First-principles data

a-Si₃N₄ with 4.3×10¹⁴ cm⁻² NH₂ and 4.3×10¹⁴ cm⁻² NH versus a-SiO₂ with 4.1×10¹⁴ cm⁻² OH, initial uptake of tricarbonyl(trimethylenemethane)ruthenium after the inhibitor butanal (100 Pa; a full layer wherever it stays), p_precursor = 10 Pa by transition-state theory on ωB97M-V//r2SCAN+rVV10 (no better than guessing on published processes) (remark: r2SCAN+rVV10 missed its lab check on sticking probabilities; first steps on ideal surfaces, not a film's selectivity; one patch of a glass that a learned potential made; the limits are for a further step that takes 1 s or no time; the reference surface relaxed to a lower form; the slab has a lower form; this approach missed its lab check on selectivity) -> lower bound on log10 of the Si₃N₄:SiO₂ uptake-rate ratio at 150 °C -6.0, lower bound on log10 of the Si₃N₄:SiO₂ uptake-rate ratio at 250 °C -5.3, lower bound on log10 of the Si₃N₄:SiO₂ uptake-rate ratio at 350 °C -5.0, upper limit of log10 of the uptake rate on Si₃N₄ over that on SiO₂ at 150 °C -4.7, upper limit of log10 of the uptake rate on Si₃N₄ over that on SiO₂ at 250 °C -2.6, upper limit of log10 of the uptake rate on Si₃N₄ over that on SiO₂ at 350 °C 0.0